FeSi-type PdAl | TASK (remark: not checked against measurements) | ballistic conductance per unit area across the (001) plane 0.407 ×10¹⁵ S/m² | ballistic conductance per unit area across the (110) plane 0.397 ×10¹⁵ S/m² | ballistic conductance per unit area across the (111) plane 0.411 ×10¹⁵ S/m² | average Sharvin conductance per unit area over all plane orientations 0.406 ×10¹⁵ S/m²
beta-Si<sub>3</sub>N<sub>4</sub> [P6<sub>3</sub>/m], Pt<sub>Si</sub>, spin state with total moment 1 μB for defect charge -1 and 0 μB for defect charge -2 | DD-r2SCAN (remark: the spin is unsure; a lower electronic state was found; such values missed their lab check) | energy released on relaxing charge state -1 from the equilibrium geometry of charge state -2 to its own 0.97 eV | Huang–Rhys factor S for relaxation in charge state -1 from the geometry of charge state -2 31 | accepting-mode phonon energy ħΩ for charge state -1, along the -1/-2 configuration coordinate 26 meV | energy released on relaxing charge state -2 from the equilibrium geometry of charge state -1 to its own 0.83 eV | Huang–Rhys factor S for relaxation in charge state -2 from the geometry of charge state -1 29 | accepting-mode phonon energy ħΩ for charge state -2, along the -1/-2 configuration coordinate 23 meV
amorphous WO3 with 4.1 OH per nm² (a model of tungsten's native oxide), reaction [C4H12NSi]H* + HfCl4 → [C4H12NSi]HfCl3* + HCl at a full inhibitor layer of bis(dimethylamino)dimethylsilane (bound by SiMe2(NMe2)2 + 2 H* → SiC4H13N* + C2H7N; 2.0 per nm²), 1.46 nm² cell | r2SCAN+rVV10 (remark: not checked against measurements; from a constrained structure, not a true saddle; one patch of a glass that a learned potential made; other bonds change too; the products lie above the transition state; the reference layer relaxed to a lower form) | apparent barrier (transition state vs. separated reactants) -0.23 eV
CH3I adsorbed on Mo(111) | RPBE//rev-vdW-DF2 (remark: the same calculation in rev-vdW-DF2 missed its lab check on binding energies) | harmonic Gibbs free energy of adsorption at 10 Pa and 200 °C 0.66 eV | harmonic Gibbs free energy of adsorption at 10 Pa and 300 °C 0.87 eV | harmonic Gibbs free energy of adsorption at 10 Pa and 400 °C 1.09 eV
rock-salt MgO with 4 Be for Mg in 16 formula units, one quasi-random cell, (111) film at -1% biaxial strain, space group P1, pseudocubic axes a ≤ b ≤ c | r2SCAN+rVV10 (remark: not checked against measurements; for one orientation of the dopants) | lattice parameter a 4.119 Å | length of lattice vector b 4.125 Å | unit-cell edge length c 4.156 Å | V<sub>f</sub>.u. 17.64 Å3 | maximum absolute deviation of the lattice angles α, β, γ from 90° 1.9 °
Ni<sub>3</sub>In<sub>2</sub>S<sub>2</sub> (nickel indium sulfide) [R-3m], geometry optimized at the r²SCAN level | LAK | ballistic conductance per unit area across the (0001) plane 0.276 ×10¹⁵ S/m² | ballistic conductance per unit area across the (10-10) plane 0.430 ×10¹⁵ S/m² | ballistic conductance per unit area across the (11-20) plane 0.441 ×10¹⁵ S/m² | ballistic conductance per unit area across the (10-11) plane 0.426 ×10¹⁵ S/m²
the reaction SiF4* → SiF3* + F* on Si-terminated CoSi2(111) | rev-vdW-DF2 | silicon-fluorine distance in the activated complex (bond being broken) 1.70 Å | modulus of the imaginary harmonic frequency of the transition structure on a rigid slab 141 1/cm | total net Bader charge of the adsorbed species in the TS geometry -0.37 e | ZPE correction to E<sub>a</sub>,fwd -0.04 eV
polar orthorhombic (Pca21) HfO2 with Gd on 3.12% of the cation sites and Nb on 3.12% of the cation sites, stress-free, one quasi-random Hf30GdNbO64 cell, single domain, axis 1 the long one and 3 along the polarization as counted from fluorite | DFT-LDA (remark: not checked against measurements) | piezoelectric coefficient d<sub>33</sub> -2.7 pm/V | piezoelectric coefficient d<sub>31</sub> -1.7 pm/V | piezoelectric coefficient d<sub>32</sub> -1.8 pm/V | piezoelectric coefficient d<sub>15</sub> -1.7 pm/V | piezoelectric coefficient d<sub>24</sub> 7.9 pm/V | thin-film piezoelectric coefficient d33,f along c, substrate-clamped -3.85 pm/V
the gas-phase dissociative ionization e⁻ + InMeEt → InMe + C2H5⁺ + 2 e⁻ | ωB97M-V//ωB97X-D3(BJ) (remark: not checked against measurements) | thermochemical threshold at 0 K 8.88 eV
SiH<sub>2</sub>Cl_ad → SiH<sub>2</sub>_ad + Cl_ad on δ-Ni<sub>2</sub>Si (100) (Ni-terminated, axes b < a < c) | harmonic transition-state theory on rev-vdW-DF2 (remark: this method missed its lab check on barriers) | log10 of the forward rate constant in s⁻¹ at 200 °C 8.3 | log10 of the forward rate constant in s⁻¹ at 300 °C 9.1 | log10 of the forward rate constant in s⁻¹ at 400 °C 9.7 | log10 of the reverse reaction rate per site in s⁻¹ at unit coverages and 300 °C 10.5
oxidation of the Ge–Si bond in the SiGe cluster model GeH(GeH<sub>3</sub>)(SiH<sub>3</sub>)-SiH<sub>3</sub> by H<sub>2</sub>O<sub>2</sub> in aqueous solution, stepwise oxidation mechanism, 3 additional explicit waters, etchant concentration 1 mol/L | r2SCAN-D4/SMD//B3LYP-D4 (remark: this method missed its lab check; the change with temperature is unreliable; ωB97M-V's barriers for Ge and SiGe are far above those from measured etch rates) | base-10 logarithm of the per-bond Eyring rate in s⁻¹ at 80 °C and an etchant concentration of 1 mol L⁻¹ -4.3
C40 MoSi<sub>2</sub>, K<sub>i</sub> | DD-RSH-CAM (remark: the guest may have taken a host atom's site; this charge state isn't settled) | nearest-neighbor K-Si distance (charge state +1) 2.65 Å | nearest-neighbor K-Si distance (charge state -3) 2.53 Å
aqueous-phase scission of the Si-O linkage by HF with H<sub>3</sub>O⁺ in the Si(OSiH<sub>3</sub>)<sub>2</sub>(CH<sub>3</sub>)-OSiH<sub>3</sub> cluster representing a low-κ organosilicate dielectric, 3 extra explicit H2O, [preassociated etchant] = 1 M, direct route, no adduct | ωB97M-V/SMD//B3LYP-D4 (remark: this method missed its lab check) | electronic energy of the entrance-channel complex relative to the separated-reactant asymptote -31.6 kJ mol⁻¹ | electronic energy of the transition state relative to the separated reactants (Si-F forms, Si-O breaks and 3 H transfers) 9.2 kJ/mol | electronic energy of the post-reactive complex measured from the reactants at infinite separation -51.9 kJ mol⁻¹
reaction Ru(EtCp)(dmpd)* → Ru(EtCp)* + dmpd* on Ru(0001) precovered with 5.0 O per nm², 1.59 nm² cell, dmpd: 2,4-dimethylpentadienyl | r2SCAN+rVV10//rev-vdW-DF2 (remark: the same calculation in rev-vdW-DF2 missed its lab check on clean surfaces' barriers; the barrier may be too high, as the path starts above the reactants' lowest state; the path may rise further; only an estimate, as no saddle converged) | E<sub>TS</sub> − E<sub>IS</sub>, with the adsorbed reactant as initial state 2.01 eV | transition-state energy referenced to the vapour-phase reactant 0.12 eV
gaseous SeHI, name: hydridoiodoselenium | ωB97M-V//ωB97X-D3(BJ) | Se 4p character of the orbital vacated on vertical ionization 60 % | I 5p character of the orbital vacated on vertical ionization 40 % | RMS radius of the vertically ionized orbital 1.9 Å
gaseous PI2 | PBE0-D3(BJ) | μ 0.02 D | highest occupied molecular orbital eigenvalue, ε<sub>HOMO</sub> -6.47 eV | calculated HOMO–LUMO gap 3.00 eV | E<sub>ZPVE</sub> 4.8 kJ mol⁻¹ | standard molar entropy at 298 K 325 J/(mol K) | strongest infrared absorption peak, harmonic wavenumber 362 1/cm
the gas-phase reaction Ta(SiH3)F4 → TaF4 + SiH3 | PBE0-D3(BJ) | Ta-Si bond length to the leaving ligand in the reactant 2.646 Å | overall Wiberg-Mayer bond order between the leaving ligand and the rest of the complex 0.94 | relaxed bond force constant k<sub>relaxed</sub> for the bond that dissociates 136 N/m | Q<sub>Bader</sub>(L), L = leaving ligand, reactant geometry -0.03 e | bond snapping energy (electronic, unrelaxed fragments) 253 kJ mol⁻¹
the gas-phase oxidative addition Ir(MeCp) + H2O → IrH(MeCp)(OH) | r2SCAN-D4//ωB97X-D3(BJ) (remark: the same calculation in ωB97M-V missed its lab check on activation energies; strong spin-orbit coupling is left out) | enthalpy of activation at 298 K (singlet pathway, from separated reactants) -74.7 kJ mol⁻¹
methyl-functionalized amorphous SiO<sub>2</sub> (model of SiOCH) with 2.8 Si-CH<sub>3</sub>/nm² and 1.4 OH/nm², reaction O-H* + SiMe2(nBu)(NMe2) → O-SiMe2(nBu)* + HNMe2 (SiMe2(nBu)(NMe2) = butyl(dimethylamino)dimethylsilane), 1.45 nm² slab cell, gas phase at 10 Pa | transition-state theory on ωB97M-V//r2SCAN+rVV10 (remark: r2SCAN+rVV10 missed its lab check on sticking probabilities; one patch of a glass that a learned potential made; the slab may have a lower form) | E<sub>a</sub>(from adsorbed state, 250 °C) in the Arrhenius rate law 0.57 eV | log10 k<sub>fwd</sub> (k<sub>fwd</sub> in s⁻¹, adsorbed reactant) at 250 °C 5.9 | log10 of the reverse rate constant in s⁻¹ at 250 °C -0.7 | log10 of the reaction probability per surface collision at 250 °C -4.0
aqueous deprotonation step [MoO<sub>2</sub>(C<sub>3</sub>H<sub>2</sub>O<sub>4</sub>)(OH)(H<sub>2</sub>O)]⁻ → [MoO<sub>3</sub>(C<sub>3</sub>H<sub>2</sub>O<sub>4</sub>)(H<sub>2</sub>O)]²⁻ + H⁺, ligand, in any protonation state: malonate | LC-ωPBE-D3(BJ)/SMD//B3LYP-D4 with no outer waters and a literature proton hydration energy (remark: the same calculation in ωB97M-V/SMD missed its lab check; the method's mean absolute error on like measurements is 4.1 log units) | acid dissociation constant (pKa) at 25 °C 8.2
gas-phase dissociative ionization e⁻ + NbEtCl4 → NbCl4 + C2H5⁺ + 2 e⁻ | ωB97M-V//ωB97X-D3(BJ) (remark: not checked against measurements) | thermochemical threshold at 0 K 9.47 eV
Ni-Al compound NiAl [Pm-3m], under uniaxial tension along [211], all other stress components relaxed | RPBE | true axial stress σ<sub>t</sub> under 1% tensile strain 1.72 GPa | true axial stress σ<sub>t</sub> under 2.5% tensile strain 3.92 GPa | true axial stress σ<sub>t</sub> under 5% tensile strain 6.79 GPa | true axial stress σ<sub>t</sub> under 7.5% tensile strain 8.92 GPa | true axial stress σ<sub>t</sub> under 10% tensile strain 10.5 GPa | true axial stress σ<sub>t</sub> under 12.5% tensile strain 11.6 GPa
CH<sub>2</sub>⁺ + SH + 2e⁻ channel in electron ionization of gas-phase CH<sub>2</sub>SH, parent molecule: sulfanylmethyl radical | B2GP-PLYP-D3(BJ)//ωB97X-D3(BJ) (remark: not checked against measurements) | thermochemical threshold at 0 K 14.01 eV
isolated system of one neutral helium atom and one neutral boron atom, Φ = V/V<sub>C</sub>, with V<sub>C</sub> the bare-nucleus Coulomb repulsion, lowest electronic state found | scalar-relativistic r2SCAN (remark: not checked against measurements) | V(r)/[Z₁Z₂e²/(4πε₀r)] at a separation of 0.25 Å 0.376 | V(r)/[Z₁Z₂e²/(4πε₀r)] at a separation of 0.3 Å 0.318 | V(r)/[Z₁Z₂e²/(4πε₀r)] at a separation of 0.35 Å 0.266 | V(r)/[Z₁Z₂e²/(4πε₀r)] at a separation of 0.4 Å 0.220 | V(r)/[Z₁Z₂e²/(4πε₀r)] at a separation of 0.45 Å 0.181 | V(r)/[Z₁Z₂e²/(4πε₀r)] at a separation of 0.5 Å 0.148